monoclinic InZr4TiN4 in Cm, #8 by LDA (remark: doubtful: it includes the strain energy of another functional's geometry) -> formation energy -1.32 eV/atom
orthorhombic MgHg2S2Se in Cmc21, #36 by r²SCAN -> formation energy -0.65 eV/atom
monoclinic RuGe in C2/m, #12 by RPA@r²SCAN (remark: doubtful: it includes the strain energy of another functional's geometry) -> formation energy -0.07 eV/atom
cubic Rb4MoS4 in P-43m, #215 by WC (remark: doubtful: it includes the strain energy of another functional's geometry) -> formation energy -1.00 eV/atom
tetragonal Pd2AgSb in P4/mmm, #123 by r²SCAN -> formation energy -0.25 eV/atom
trigonal TiCo2Si6 in P-3m1, #164 by PBEsol -> formation energy -0.51 eV/atom
Cu2Ga2S5 in P63/mmc by r²SCAN+rVV10 -> formation energy -0.56 eV/atom
orthorhombic La3Cu in Imm2, #44 by r²SCAN -> formation energy -0.04 eV/atom
In3Ga5As8 in R3m, R3m order with 12% unlike pairs by r²SCAN -> formation energy -0.40 eV/atom
monoclinic Ba2Cu2Cd2Te5 in C2/m, #12 by r²SCAN -> formation energy -0.94 eV/atom
orthorhombic MgZnSn2As4 in Aem2, #39 by r²SCAN -> formation energy -0.31 eV/atom
hexagonal Ti4GaSn in P-6m2, #187 by SevenNet-0 (machine-learned potential) -> formation energy -0.39 eV/atom
cubic FrKAlAgCl6 in F-43m, #216 by PBEsol -> formation energy -1.53 eV/atom
cubic CaSiSe3 in Pm-3m, #221 by r²SCAN+D3(BJ)-ATM -> formation energy -0.69 eV/atom
tetragonal Sr3Zr2Se7 in I4/mmm, #139 by r²SCAN -> formation energy -1.82 eV/atom
rhombohedral Ga3AlNP3 in R3m, #160 by PET-MAD-S 1.6 (machine-learned potential) -> formation energy -0.42 eV/atom
triclinic Li2InAlSSe3 in P1, #1 by HSE06 -> formation energy -1.16 eV/atom
tetragonal BaPbO2 in P4/mmm, #123 by HSE06 -> formation energy -1.69 eV/atom
orthorhombic IrAsTe in Pmn21, #31 by MACE-MPA-0 (machine-learned potential) -> formation energy -0.43 eV/atom
Li2CuBiS4 in Pc by PET-MAD-S 1.6 (machine-learned potential) -> formation energy -0.69 eV/atom
monoclinic Sc5S6 in C2/m, #12 by PBEsol -> formation energy -2.07 eV/atom
tetragonal Hf4CO in I41md, #109 by SevenNet-0 (machine-learned potential) -> formation energy -1.18 eV/atom
tetragonal KCuPS4 in I-4, #82 by PBEsol -> formation energy -0.46 eV/atom
monoclinic MgCdZn4P4 in C2/m, #12 by vdW-DF-cx (remark: doubtful: it includes the strain energy of another functional's geometry) -> formation energy -0.21 eV/atom
orthorhombic AlB5N3Sb3 in Amm2, #38 by rev-vdW-DF2 -> formation energy 0.24 eV/atom
orthorhombic Ru3NiAl4 in Cmmm, #65 by HSE06 (remark: doubtful: it includes the strain energy of another functional's geometry) -> formation energy -0.89 eV/atom
tetragonal WAu4 in I4/m, #87 by rev-vdW-DF2 (remark: doubtful: it includes the strain energy of another functional's geometry) -> formation energy 0.39 eV/atom
monoclinic FeRu5Sn6 in C2/m, #12 by PBEsol -> formation energy -0.04 eV/atom
tetragonal TiMnCo4Pb2 in P4/nmm, #129 by LDA (remark: doubtful: it includes the strain energy of another functional's geometry) -> formation energy 0.17 eV/atom
AgHg2InSe2S2 in P1 by PBEsol -> formation energy -0.29 eV/atom
tetragonal SrCaCo4O4 in I422, #97 by PBEsol (remark: doubtful) -> formation energy -0.82 eV/atom
Cu2B2S3Se in C2, C2 order with 42% unlike pairs by r²SCAN -> formation energy -0.38 eV/atom